Simulation summary

| Formula | Symmetry | System | Functional | Remark | Result |
|---|---|---|---|---|---|
| amorphous Ga2O3 | - | Ga atom (neighbours O at 1.78, 1.85, 1.89, 1.91 and 2.32 Å; nearest metal Ga at 2.92 Å; 4.92 Å from the defect) at an O vacancy (charge +1; the missing O was bonded to 3 Ga; nearest metals Ga at 1.9 Å, Ga at 2.4 Å, Ga at 3.0 Å, Ga at 3.2 Å and Ga at 3.7 Å) | LAK on r²SCAN geometries | not checked against measurements; a learned potential made the glass; the isotropic part lacks core polarization; this form is never the stable one in HSE06 | isotropic ⁶⁹Ga hyperfine interaction A_iso 22.0 MHz; ⁶⁹Ga principal hyperfine coupling (smallest in magnitude) 20.8 MHz; ⁶⁹Ga hyperfine principal value (intermediate in magnitude) 21.4 MHz; largest-magnitude ⁶⁹Ga A-tensor principal component 23.9 MHz |
| methylated amorphous SiO2 with 2.8 Si-CH3/nm² and 1.4 OH/nm² (model of SiOCH) | - | reaction O-H* + Ti(NMe2)4 → O-Ti(NMe2)3* + HNMe2 (Ti(NMe2)4 = tetrakis(dimethylamido)titanium), cell footprint 1.45 nm² | optB88-vdW//r²SCAN+rVV10 | not checked against measurements; one patch of a glass that a learned potential made; the slab may have a lower form | reaction energy with the products still adsorbed, referenced to the separated reactants -2.01 eV; overall energy change of reaction from isolated reactants to isolated products -1.57 eV; gaseous product desorption energy 0.44 eV |
| amorphous In-Ga-Zn oxide (In:Ga:Zn = 2:1:1) | - | O atom (neighbours Ga at 1.92 Å (which has 4 O), In at 2.11 Å (5 O), In at 2.17 Å (5 O), In at 2.27 Å (6 O)), defect-free, quenched sample 5 | HSE06 ΔSCF on r²SCAN geometries | not checked against measurements; a learned potential made the glass | XPS chemical shift ΔEb of the O 1s level relative to its mean in the defect-free film 0.58 eV |
| wurtzite aluminum nitride | - | H-vacancy pair (H_i–V_Al), charge 0, Cs symmetry, local vibrational mode: the 2nd highest of 3, a bend or wag of H across its bond to N | r²SCAN | the ground state's spin is unsure | harmonic ¹⁴N → ¹⁵N isotope shift for an N atom 1.03 Å from the defect H atom -3.3 cm⁻¹ |
| amorphous Ga-Zn-O with Ga:Zn = 1:2 | - | Ga atom (with a share of the trapped electrons; neighbours O at 1.81, 1.93 and 1.93 Å; nearest metal Ga at 2.52 Å; 1.5 Å from the defect) at an O vacancy (charge 0; the missing O was bonded to 2 Ga and 1 Zn; nearest metals Ga at 1.5 Å, Ga at 1.6 Å, Zn at 2.0 Å, Zn at 2.7 Å and Zn at 3.6 Å) | r²SCAN | not checked against measurements; a learned potential made the glass; with the core hole its sign may differ | initial-state Ga 1s binding energy relative to the average for gallium in the defect-free film 0.34 eV; initial-state Ga 1s core-level binding energy shift relative to the same atom in the defect-free structure 0.15 eV |
| the reaction Hhfac* → hfac* + H* on Rh(111) | - | Hhfac: hexafluoroacetylacetone (enol), hfac: hexafluoroacetylacetonate | optB88-vdW//rev-vdW-DF2 | the same calculation in rev-vdW-DF2 missed its lab check | transition-state energy relative to the adsorbed reactant 0.90 eV; transition-state energy relative to the gas-phase reactant -1.06 eV |
| amorphous InGaZnO4 of low density (4.75 g/cm³) | - | O atom (bonded to 3 In and 1 Zn at 2.04 to 2.23 Å), defect-free, quenched sample 7 | LAK on r²SCAN geometries | such values missed their lab check; a learned potential made the glass | ¹⁷O quadrupole coupling constant (C_Q) 2.32 MHz |
| amorphous In-Ga-Zn-O (In:Ga:Zn = 10:1:1) | - | In atom (with a share of the trapped electrons; neighbours O at 2.18, 2.22, 2.24, 2.30 and 2.63 Å; nearest metal In at 3.15 Å; 1.86 Å from the defect) at an O vacancy (charge 0; the missing O was bonded to 2 In and 1 Zn; nearest metals In at 1.7 Å, In at 1.9 Å, Zn at 2.1 Å, In at 3.4 Å and In at 3.5 Å) | r²SCAN | not checked against measurements; a learned potential made the glass; it may ionize in a larger cell; with the core hole its sign may differ | initial-state In 1s binding energy relative to the average for indium in the defect-free film 0.53 eV; initial-state In 1s core-level binding energy shift relative to the same atom in the defect-free structure 0.55 eV |
| reaction Mo(N(CH3)2)4(g) + 7/4 CH3OH(g) → Mo(s) + HN(CH3)2(g) + 7/4 CO(g) + 3/2 N2(g) + 6 CH4(g) | - | - | optB88-vdW//rev-vdW-DF2 | this method missed its lab check, putting depositions too far uphill | ZPE-uncorrected reaction energy (electronic energies only) -2.04 eV; reaction Gibbs energy at 200 °C with all gaseous species at partial pressures of 1 bar -7.63 eV; reaction Gibbs energy at 300 °C with all gaseous species at partial pressures of 1 bar -8.66 eV; reaction Gibbs energy at 400 °C with all gaseous species at partial pressures of 1 bar -9.68 eV |
| a single Ru adatom at an A step (with a square microfacet), with Bi in every third site of its edge, of Ru(0001) | - | - | transition-state theory on r²SCAN+rVV10 with PBEsol's prefactor | this method missed its lab check on barriers; the adatom is metastable, as it's lower once it enters or rearranges the surface; functionals disagree on its spin; the slab's magnetism may be an artefact; the added element's arrangement is assumed | step-edge diffusion hop rate per path along the lower side of the step at 25 °C 1.4e-12 s⁻¹; step-edge diffusion hop rate per path along the lower side of the step at 100 °C 1.3e-07 s⁻¹; step-edge diffusion hop rate per path along the lower side of the step at 250 °C 0.057 s⁻¹; step-edge diffusion hop rate per path along the lower side of the step at 400 °C 77 s⁻¹ |
| Al0.25Ga0.75As coherently grown on (001)-oriented GaAs | - | Ga atom (bonded to 4 As at 2.45 Å; 2.1 Å into the GaAs from the interface) in a stack | HSE06 ΔSCF | atoms' shifts narrowly missed their lab check; one small model of the interface; the alloy is an ordered stand-in | Ga 2p chemical shift from the average binding energy in the bulk-like region of the GaAs 0.00 eV |
| gas-phase reaction ZnH2 + H2S → ZnH(SH) + H2 | - | - | PBE0-D3(BJ) | not checked against measurements | ΔH_rxn at 298 K -83.9 kJ mol⁻¹; ΔrS(298 K, 1 bar) -7 J/(mol K) |
| (La, F) co-doped rutile TiO2 with 1 La replacing Ti and 1 F replacing O in 16 formula units | - | lowest-energy configuration found, relaxed to zero stress, space group Cm | r²SCAN+rVV10 | not checked against measurements; the rutile cell is partly reconstructed; the rutile cell can't hold a distortion that may lower it | proportion of the valence band edge derived from oxygen states 0.98; relative contribution of Ti orbitals to the CB edge 0.96 |
| hydroxylated monoclinic HfO2(-111), with 2.3 terminal OH and 2.3 bridging OH per nm² | - | Cl atom (bonded to Mo, and to Hf of the surface; Cl-Mo 2.46 Å, Cl-surface Hf 2.72 Å) of intact adsorbed MoOCl4, coverage 0.76 per nm² | r²SCAN ΔSCF on r²SCAN+rVV10 geometries | not checked against measurements; partly dissociated, with a bond stretched by over 18%; a bond of the surface opens | ΔBE(Cl 2p3/2) vs. Cl bonded to Mo in MoOCl4(g) -1.99 eV; Cl 2p3/2 BE shift, initial-state part (reference: Cl bonded to Mo in gas-phase MoOCl4) -0.97 eV; final-state contribution to the Cl 2p3/2 core-level shift relative to Cl bonded to Mo in gas-phase MoOCl4 -1.02 eV |
| tetragonal P42/nmc HfO2 with Al substituting 6.25% of the cation sites and charge-compensating vacancies on 1.56% of the O sites | - | εxx = εyy = -1% referred to the polar phase's (001) plane, this phase's own lowest-energy orientation, one SQS realization, Hf30Al2O63 | GGA-PBEsol | the same calculation in r2SCAN+rVV10 missed its lab check; the tetragonal cell is distorted, and is tetragonal only on average | total energy difference with respect to the Pca2_1 ferroelectric film 26.5 meV per formula unit |
| surface-hydroxylated m-ZrO2(-111) (4.5 OH_br/nm²) | - | N atom (in C9H24N3Zr; bonded to 2 C and Zr) of the adsorbed product of the step O-H* + Zr(NEtMe)4 → O-Zr(NEtMe)3* + HNEtMe, adsorption density 0.75 nm⁻² | r²SCAN+rVV10 | the product may have lower forms | d_N-C 1.45 Å; d_N-Zr 2.09 Å; z coordinate relative to the highest non-hydrogen atom of the slab without adsorbate 3.3 Å |
| transition state of the gas-phase silylation Rh(C2H4)2(acac) + Si2H6 → Rh(C2H4)2(SiH3) + SiH3OC(CH3)(CHC(CH3)(O)) | - | singlet path, step 2 of 2; acac: acetylacetonate | ωB97X-D3(BJ) | - | imaginary-mode wavenumber (magnitude) 148 cm⁻¹; d(Rh–Si) of the additional bond between the reactants 2.51 Å; order of the additional rhodium-silicon bond between the two reacting species from Mayer analysis 0.54; q_Hirshfeld (first reactant fragment) 0.17 e |
| ion-pair production in the gas phase (e + InFBr → InF⁺ + Br⁻ + e) | - | - | ωB97M-V//ωB97X-D3(BJ) | not checked against measurements | thermochemical reaction threshold ΔE(0 K) 7.97 eV |
| calcium disilicide | R-3m | interstitial Ca (Ca_i) | GGA-PBEsol | not checked against measurements | effective defect formation energy in the stoichiometric compound at 300 °C 3.61 eV |
| Hf1 Pd1 Si1 | Pnma | r2SCAN cell and atomic positions, with c > a > b | r²SCAN | its Fermi surface is small, so slight doping could change this greatly | ballistic-limit conductance per cross-sectional area, current crossing the (001) plane 0.0374 ×10¹⁵ S/m²; ballistic-limit conductance per cross-sectional area, current crossing the (100) plane 0.0416 ×10¹⁵ S/m²; ballistic-limit conductance per cross-sectional area, current crossing the (010) plane 0.0537 ×10¹⁵ S/m²; ballistic-limit conductance per cross-sectional area, current crossing the (110) plane 0.0522 ×10¹⁵ S/m²; ballistic-limit conductance per cross-sectional area, current crossing the (101) plane 0.0393 ×10¹⁵ S/m²; ballistic-limit conductance per cross-sectional area, current crossing the (011) plane 0.0509 ×10¹⁵ S/m² |
| w-GaN:Nd with Nd at 25% of cation sites | - | fully relaxed, single Ga36Nd12N48 SQS | GGA-PBEsol | the same calculation in r2SCAN+rVV10 missed its lab check | optical dielectric constant normal to the c-axis 6.99; electronic contribution-only relative permittivity ε∞,33, 3 ∥ c 7.01 |
| cubic SiC (3C, F-43m) with 3.7% of the carbon atoms replaced by aluminum (1.8×10²¹ cm⁻³) | - | neutral dopants arranged periodically, fixed undoped r2SCAN cell, without spin-orbit interaction | HSE06 on r²SCAN geometries | not checked against measurements; the valence band edge is ill-defined | calculated mean energy of the lowest majority-spin impurity band in the gap (above the valence band edge) 0.33 eV; calculated bottom of the lowest majority-spin impurity band in the gap (above the valence band edge) 0.07 eV; calculated top of the lowest majority-spin impurity band in the gap (above the valence band edge) 1.60 eV; fractional occupation of the lowest-energy majority-spin impurity band in the gap 100 %; share on Al of the lowest majority-spin impurity band in the gap 24 %; share on Al's neighbors of the lowest majority-spin impurity band in the gap 37 % |
| Si(100)-(2×1):H with one H per dimer atom | - | reaction Si-H* + MoCl5 → Si-MoCl4* + HCl at a full inhibitor layer of butylphosphonic acid (bound by BuPO3H2 + H* → PC4H10O3* + H2; 5.1 per nm²), less one molecule per cell,, supercell area 1.18 nm², p_gas = 10 Pa | transition-state theory on optB88-vdW//r²SCAN+rVV10 | not checked against measurements; a higher saddle may lie on the way; an unconfirmed saddle; the separated products may be too high; with estimated vibrations | log10(net TOF / s⁻¹) at 250 °C, without competing reactions -22.4; log10(net TOF / s⁻¹) at 400 °C, without competing reactions -17.4; log10(net TOF / s⁻¹) at 550 °C, without competing reactions -14.2 |
| gas-phase oxidative addition Pt(acac)2 + NH3 → PtH(acac)2(NH2) | - | acac: acetylacetonate | ωB97M-V//ωB97X-D3(BJ) | - | Eckart tunneling coefficient of the highest-lying transition state at 100 °C 3.1; Eckart tunneling coefficient of the highest-lying transition state at 200 °C 1.9; Eckart tunneling coefficient of the highest-lying transition state at 300 °C 1.5; Eckart tunneling coefficient of the highest-lying transition state at 400 °C 1.4 |